harmonic transition-state theory on optB88-vdW//rev-vdW-DF2 predicts that the dissociation of adsorbed CH2CHCH2 into adsorbed CH2CHCH and H on Ir(100) (remark: the same calculation in rev-vdW-DF2 missed its lab check on barriers) has a log10(k1/s⁻¹), forward step, T = 200 °C of 10.0, a log10(k1/s⁻¹), forward step, T = 300 °C of 10.6, a log10(k1/s⁻¹), forward step, T = 400 °C of 11.0 and a base-10 logarithm of the per-site reverse rate constant in s⁻¹ at 300 °C and unit coverages of 7.3.

harmonic transition-state theory on RPBE//rev-vdW-DF2 gives the reaction Rh(acac)(cod)* + O* → Rh(acac)* + cyclo[CH(O)CH2CH2CHCHCH2CH2CH]* on Rh(100) (acac: acetylacetonate, cod: 1,5-cyclooctadiene) (remark: close to its periodic image, so may depend on the cell's size; only an estimate, as no saddle converged) a log10 of the forward rate constant in s⁻¹ at 200 °C, per site at unit coverages of -12.0, a log10 of the forward rate constant in s⁻¹ at 300 °C, per site at unit coverages of -7.6, a log10 of the forward rate constant in s⁻¹ at 400 °C, per site at unit coverages of -4.6 and a base-10 logarithm of the per-site reverse rate constant in s⁻¹ at 300 °C and unit coverages of -1.4.